With r2SCAN + T-matrix and Boltzmann transport, we obtain for Fe(Sn) in rutile stannic oxide (charge +1, 3 unpaired electrons, no free-carrier scattering, averaged over directions) (remark: this method missed its lab check on dopants that give free carriers; the defect's scattering is probably a little low; leaves out scattering by the defect's spin or reorientation; the change in the bonds probably reaches beyond the atoms calculated) a lattice thermal conductivity at 300 K (1e17 defects/cm³) of 47.1 W/(m K), a lattice thermal conductivity at 300 K (1e18 defects/cm³) of 47.0 W/(m K), a lattice thermal conductivity at 300 K (1e19 defects/cm³) of 45.8 W/(m K), a lattice thermal conductivity at 300 K (1e20 defects/cm³) of 37.9 W/(m K) and a lattice thermal conductivity at 300 K (1e21 defects/cm³) of 20.4 W/(m K).
Calculations on HF* + * → F* + H* on Co/Si-terminated CoSi(100), with * a surface site with optB88-vdW//rev-vdW-DF2 (remark: not checked against measurements) yield a reaction energy (each species adsorbed separately) of -1.14 eV.
Calculations on the reaction [C5H7O2]* + Hf(NEtMe)4 → NEtMe* + [C5H7O2]Hf(NEtMe)3* (Hf(NEtMe)4 = tetrakis(ethylmethylamido)hafnium) at a full inhibitor layer of acetylacetone (enol) (bound by Hacac + OH* → C5H7O2* + H2O; 3.3 per nm²) on amorphous HfO2 with 6.7 OH per nm² (1.19 nm² cell) with HSE06-D3(BJ)//r2SCAN+rVV10 (remark: not checked against measurements; a higher saddle may lie on the way; an unconfirmed saddle; one patch of a glass that a learned potential made) yield a transition-state energy (relative to the separated reactants) of 1.83 eV.
With r2SCAN+rVV10 on rescaled r2SCAN geometries, we obtain for Cl trapped at a vacancy of Ru in Ru2Al3 in I4/mmm (Cl next to 4 Ru and 5 Al, one Al atom moved from its own site to a site of Ru, including the vacancy's formation, Cl taken from HCl with release of H2, removed Ru referred to the pure element) (remark: not checked against measurements) a solution energy (without zero-point energy) of 4.63 eV and a solution energy (with zero-point energy from r2SCAN) of 4.64 eV.
With r2SCAN+rVV10, we obtain for the reaction Ru(C6H6)(chd) → C12H13Ru* + H* (by C-H scission; Ru(C6H6)(chd) = (benzene)(1,3-cyclohexadiene)ruthenium) at a full inhibitor layer of aniline (bound by aniline → C6H6N* + ½ H2; 1.9 per nm²), less one molecule per cell, on clean ruthenium (0001) surface (1.57 nm² cell) (remark: not checked against measurements; an unconfirmed saddle) a transition-state energy (relative to the separated reactants) of -2.42 eV, an activation barrier (from the adsorbed state) of 0.48 eV and a shift of the transition-state energy by the inhibitor (inhibited less uninhibited surface, each at its best site) of 0.70 eV.
Calculations on one triplet O2 molecule in porous organosilicate glass (SiCOH) with a CH3:Si ratio of 2:3 (Si27C18O45H54 model) (at one cell's bottleneck, centred 2.62 Å from the nearest atom of the undisturbed glass, closest contact O to H 2.75 Å) with transition-state theory on r2SCAN+rVV10 (remark: not checked against measurements; the glass is a bond-switching model; the search can miss sites where the gas takes an electron or reacts; may be far too high, as there is hardly a barrier; a lower path may be missing; the top is approximate, as no saddle converged; uncertain by an order of magnitude or more; a real film may be far more permeable) yield a log10 of the permeability in mol/(m s Pa) (that cell's, dilute gas, 25 °C) of -10.5, a log10 of the permeability in mol/(m s Pa) (that cell's, dilute gas, 200 °C) of -11.3 and a log10 of the permeability in mol/(m s Pa) (that cell's, dilute gas, 400 °C) of -11.6.
With DFT-r2SCAN, we obtain for Mn substituting for Ru at the metastable form of the coincidence interface of RuAl(110) with O-terminated α-quartz SiO2(0001) (one solute atom per 1.26 nm², matched at 10:6 surface cells, rotated by 0°, SiO2 strained by 1.1% and -1%) (remark: not checked against measurements; an idealized interface, with no sites tried inside the SiO2; the partner has distorted; the clean interface may be only metastable; the host has moments that may be an artifact; the interface was relaxed in a higher electronic state; the conductor would break within itself first; the fracture surfaces are metastable; the bare oxygen-rich face may have a lower form) a free-surface segregation energy from a substitutional site in bulk RuAl (negative if bound) (solute on the RuAl fracture surface) of -1.36 eV.
With r2SCAN+rVV10, we obtain for a surface Ir atom (bonded to 9 Ir, and to F of the adsorbate; 1.2 Å below the adsorbate-free surface's top heavy atom; one of 3 alike) beside reacted NF3 (split into NO (with O from the slab, with no bond to the surface) and 3 × F (on Ir)) on Ir(111) surface with a 1/4 ML (2×2) oxygen overlayer in fcc hollow sites (coverage 0.98 per nm²) (remark: other products may be lower) a shortest bond length Ir-Ir of 2.66 Å, a longest bond length Ir-Ir of 2.76 Å and a bond length Ir-F (to the adsorbate) of 1.94 Å.
Calculations on the reaction CH4* → CH3* + H* on Al/Sc-terminated Al3Sc(111) with rev-vdW-DF2 (remark: this method missed its lab check) yield an activation barrier from the adsorbed reactant of 1.37 eV and an energy of the transition state relative to the gas-phase reactant of 1.18 eV.
With dielectric-dependent range-separated hybrid r2SCAN, we obtain for an adatom of Zr on free-standing monolayer 1T-ZrSe2 (remark: a further charge may be stable) a most stable charge with Fermi level in mid gap of 1 e, a highest stable charge of 2 e and a lowest stable charge of -2 e.
Calculations on the transition state of the gas-phase oxidative addition Rh(acac) + SiH2Cl2 → RhH(SiHCl2)(acac) (singlet path, step 2 of 2; acac: acetylacetonate) with ωB97X-D3(BJ) yield a Si-H distance (bond that the reaction breaks) of 1.63 Å, a Si-H Mayer bond order (bond that the reaction breaks) of 0.57, a Rh-Si distance (bond that the reaction forms) of 2.22 Å, a Rh-Si Mayer bond order (bond that the reaction forms) of 0.85, a Rh-H distance (bond that the reaction forms) of 1.66 Å and a Rh-H Mayer bond order (bond that the reaction forms) of 0.40.
Calculations on Cr(CO)6 on clean RuAl(110) (coverage 1.00 per nm², intact) with r2SCAN+rVV10 (remark: at best metastable, as a reacted form is lower in r2SCAN+rVV10) yield a net Bader charge on the adsorbate of -2.77 e and a work function change on adsorption of 1.00 eV.
With scalar-relativistic r2SCAN, we obtain for a neutral Br atom interacting with a neutral Lu atom in vacuum (lowest electronic state found, the interaction energy over the bare nuclei's repulsion) (remark: not checked against measurements) a screening function (0.35 Å apart) of 0.0836, a screening function (0.4 Å apart) of 0.0648, a screening function (0.45 Å apart) of 0.0513, a screening function (0.5 Å apart) of 0.0410, a screening function (0.6 Å apart) of 0.0260 and a screening function (0.7 Å apart) of 0.0168.
Calculations on a neutral Nb atom interacting with a neutral Xe atom in vacuum (lowest electronic state found, relative to the separate atoms) with scalar-relativistic PBE0 (remark: not checked against measurements) yield an interaction energy (0.8 Å apart) of 641.5 eV, an interaction energy (0.9 Å apart) of 412.7 eV, an interaction energy (1 Å apart) of 275.5 eV, an interaction energy (1.1 Å apart) of 187.4 eV, an interaction energy (1.2 Å apart) of 128.9 eV and an interaction energy (1.3 Å apart) of 89.74 eV.
With r2SCAN+rVV10 with HSE06 band edges, we obtain for Pd(i) in α-germanium monotelluride in R3m (with the pure elements as reservoirs) (remark: a lower state may be missing; not checked against measurements) a formation energy with Fermi level in mid gap of 0.36 eV and a most stable charge with Fermi level in mid gap of 0.00 e.
Calculations on MoF5 on Mo(110) with 10.7 preadsorbed H atoms per nm² (1.12 nm² cell) with rev-vdW-DF2 (remark: this method missed its lab check on clean surfaces; an adsorbed state may be short-lived) yield an adsorption energy (negative if bound) of -3.18 eV.
Calculations on orthorhombic Lu3Os in Pnma (r2SCAN structure, axes c < a < b) with DFT-PBEsol yield a product ρλ of resistivity and mean free path (constant mean free path, along a) of 34.4 ×10⁻¹⁶ Ω m², a product ρλ of resistivity and mean free path (constant mean free path, along b) of 30.7 ×10⁻¹⁶ Ω m², a product ρλ of resistivity and mean free path (constant mean free path, along c) of 32.6 ×10⁻¹⁶ Ω m² and a product ρλ of resistivity and mean free path (constant mean free path, from the conductivity's mean over directions) of 32.5 ×10⁻¹⁶ Ω m².
Calculations on an O atom (bonded to 2 In and 1 Ga; 3.21 Å from the defect) at an O vacancy (charge 0; the missing O was bonded to 2 In, 1 Ga and 1 Zn; nearest metals In at 1.4 Å, Ga at 1.7 Å, Zn at 2.5 Å, In at 2.5 Å and In at 3.7 Å) in amorphous InGaZnO_x (In/Ga/Zn molar ratio 3/1/1) with DFT-r2SCAN (remark: not checked against measurements; a learned potential made the glass; with the core hole its sign may differ) yield an initial-state O 1s binding-energy shift (relative to its element's mean in the defect-free film) of -0.02 eV and an initial-state O 1s binding-energy shift (relative to the same atom without the defect) of -0.29 eV.
With binary-encounter-Bethe (BEB) theory on Hartree-Fock orbitals with an ωB97M-V threshold, we obtain for gaseous As(OMe) (name: methoxoarsenic) (remark: not checked against measurements) a total electron-impact ionization cross section at 70 eV of 7.99 Å², a total electron-impact ionization cross section at 100 eV of 7.72 Å², a total electron-impact ionization cross section at 200 eV of 6.09 Å², a total electron-impact ionization cross section at 500 eV of 3.56 Å² and a total electron-impact ionization cross section at 1000 eV of 2.15 Å².
With ωB97M-V//PBE0-D3(BJ), we obtain for the gas-phase reaction BH2N(CH3)2 → BN(CH3)2 + H2 (remark: this method missed its lab check on main-group barriers) an activation enthalpy at 298 K (one step) of 381.1 kJ/mol.
Calculations on the gas-phase reaction Ru(triaz)3 → Ru(triaz)2 + triaz (triaz: 1,3-diisopropyltriazenido) with ωB97M(2)//PBE0-D3(BJ) (remark: not checked against measurements) yield a bond dissociation enthalpy at 298 K of 339.8 kJ/mol.
Calculations on tetragonal CaCu2Si2 in I4/mmm with RPBE + Boltzmann transport (remark: the same calculation in r2SCAN missed its lab check) yield a phonon-limited resistivity at 673 K (along a) of 26.0 μΩ cm, a phonon-limited resistivity at 673 K (along c) of 17.6 μΩ cm and a phonon-limited resistivity at 673 K (averaged over directions) of 22.5 μΩ cm.
With DFT-r2SCAN, we obtain for an O atom (bonded to 3 Hf at 1.99 to 2.12 Å; 3.0 Å from the defect's centre; 4.3 Å into the monoclinic HfO2(001) from the electrode's outer plane) at Al on Hf's site (2.8 Å into the monoclinic HfO2(001) from the electrode's outer plane) in a stack of metal-insulator-metal stack (monoclinic HfO2(001), Ti3AlC(001) electrodes) (remark: one small model of the interface; the stack's own moments are left out) a Bader charge of O (ground state) of -1.33 e and a gain of electrons on the atom with a core hole (in the bands within about 1 eV of the Fermi level) of 0.00.
Calculations on the aqueous-phase deprotonation [Fe(NH2OH)(H2O)5]³⁺ → [Fe(NH2O)(H2O)5]²⁺ + H⁺ (ligand, in any protonation state: hydroxylamine) with PBE0-D3(BJ)/SMD//B3LYP-D4 with 12 explicit outer waters (remark: the same calculation in ωB97M-V/SMD missed its lab check; the method's mean absolute error on like measurements is 2.2 log units; a ligand is largely a radical, so the oxidation state is only formal) yield a pKa at 25 °C of 2.7.
With HSE06 on r2SCAN geometries, we obtain for an O atom (bonded to 4 Zn; 3.20 Å from the defect) at an O vacancy holding one H (charge -1; as H on metal; the missing O was bonded to 2 Ga and 2 Zn; nearest metals Ga at 1.3 Å, Zn at 1.8 Å, Zn at 2.1 Å, Zn at 3.2 Å and Zn at 3.4 Å) in amorphous gallium zinc oxide with an atomic Ga:Zn ratio of 1:1 (remark: such values missed their lab check; a learned potential made the glass; metals trap two of the electrons, and in HSE06 such forms are almost never as stable as charge +1) a quadrupole coupling C_Q of ¹⁷O of 0.90 MHz.
Calculations on a Zn atom (neighbours O at 1.95, 1.96, 2.04 and 2.17 Å; nearest metal Zn at 2.84 Å; 1.99 Å from the defect) at an O vacancy (charge +2; the missing O was bonded to 1 In, 1 Ga and 1 Zn; nearest metals Zn at 2.0 Å, Ga at 2.5 Å, In at 2.5 Å, Zn at 3.2 Å and Ga at 3.6 Å) in amorphous In-Ga-Zn oxide (In:Ga:Zn = 4:2:3) with DFT-r2SCAN (remark: not checked against measurements; a learned potential made the glass; without the cell's charged background, about 0.2 eV higher per unit of positive charge; with the core hole its sign may differ) yield an initial-state Zn 1s binding-energy shift (relative to its element's mean in the defect-free film) of 0.91 eV and an initial-state Zn 1s binding-energy shift (relative to the same atom without the defect) of 0.96 eV.
Calculations on the gas-phase dissociative ionization e⁻ + AlMe2(tBu) → AlMe2⁺ + tBu + 2 e⁻ with PBE0-D3(BJ)//ωB97X-D3(BJ) (remark: not checked against measurements) yield a thermochemical threshold energy at 0 K of 8.92 eV.
With rev-vdW-DF2, we obtain for the reaction SiClI2* → SiClI* + I* on Si-terminated IrSi(011) (axes b < a < c) a Si-I distance in the transition state (breaking bond) of 2.85 Å, a magnitude of the transition state's imaginary frequency (rigid slab) of 40 cm-1, a net Bader charge on the adsorbate in the transition state of 0.17 e and a zero-point correction to the forward barrier of -0.01 eV.
With r2SCAN+rVV10 with HSE06 band edges + a hydrogenic model with r2SCAN's band mass, we obtain for Hf(Cd) in wurtzite cadmium selenide (remark: spin-orbit coupling matters here, and is left out; less sure for a partly filled d or f shell) a transition level above valence band (+2/+1) of 1.52 eV, a transition level below conduction band (+2/+1) of 0.07 eV, a transition level above valence band (+1/0) of 1.57 eV and a transition level below conduction band (+1/0) of 0.02 eV.
With HSE06 ΔSCF on r2SCAN+rVV10 geometries, we obtain for a C atom (bonded to 4 C) of intact adsorbed dicobalt hexacarbonyl tert-butylacetylene on bare a-InGaZnO4 (coverage 0.86 per nm²) (remark: not checked against measurements; one small patch, and a learned potential made the glass) a core-level C 1s binding-energy shift (relative to C bonded to 4 C in gaseous CCTBA) of -0.18 eV.
With ωB97M(2)//PBE0-D3(BJ), we obtain for the gas-phase reaction [InMe2Br]2 → 2 InMe2Br a dissociation enthalpy at 298 K of 126.2 kJ/mol.
Calculations on NbBe12 in I4/mmm (r2SCAN structure) with HSE06 + Boltzmann transport with a constant mean free path (remark: the same calculation in r2SCAN missed its lab check) yield an ordinary weak-field Hall coefficient at 295 K (negative if electron-like) (field along a) of 4.36 ×10⁻¹⁰ m³/C, an ordinary weak-field Hall coefficient at 295 K (negative if electron-like) (field along c) of 8.65 ×10⁻¹⁰ m³/C and an ordinary weak-field Hall coefficient at 295 K (negative if electron-like) (averaged over directions) of 5.79 ×10⁻¹⁰ m³/C.